First-principles data

Calculations on a slab model of the tetragonal ZrO$_2$ (112) surface (P42/nmc, free-standing, 8 cation layers) (top and bottom surfaces each with 3 H$_2$O added per 37 Å², Miller indices of the 3.6 × 3.6 × 5.2 Å cell) with LDA on r²SCAN+rVV10 geometries (remark: not checked against measurements; it may have no barrier to the lower form; only metastable) yield an E$_{form}$ from bulk monoclinic P21/c and free molecular H$_2$O at 0 K of -80.7 meV per cation.

With r²SCAN on r²SCAN+rVV10 geometries, we obtain for a free-standing (011) slab of monoclinic (P21/c) Hf$_{0.5}$Zr$_{0.5}$O$_2$ with 8 cation layers (interleaved Hf and Zr planes, top and bottom surfaces each with 1 H$_2$O adsorbed per 38 Å² cell) (remark: not checked against measurements) an E$_{form}$ from bulk monoclinic P21/c and free molecular H$_2$O at 0 K of 209.6 meV per cation.

With LDA on r²SCAN+rVV10 geometries, we obtain for a slab model of the tetragonal HfO$_2$ (101) surface (P42/nmc, free-standing, 3 cation layers) (top and bottom surfaces each with 4 H$_2$O added per 45 Å², Miller indices of the 3.6 × 3.6 × 5.2 Å cell) (remark: not checked against measurements; it may have no barrier to the lower form; only metastable) an E$_{form}$ from bulk monoclinic P21/c and free molecular H$_2$O at 0 K of -198.5 meV per cation.